compound	symmetry	system	functional	result
orthorhombic NH4VCl3	Cmcm	double counting: following, kelvin: 600	PBEsol+DMFT at 600 K, paramagnetic	paramagnetic DMFT band gap 2.4 eV; maximum persistent local magnetic moment along one axis in the paramagnetic state (DMFT) 2.9 μ_B; largest DMFT instantaneous on-site magnetic moment (z component) 3.01 μ_B
tetragonal Co4Be2AlB	I4/mmm	-	r²SCAN	mass per unit volume 6.81 g cm⁻³; energy of cohesion 4.71 eV atom⁻¹; electronic DOS g(EF) 0.30 per eV per atom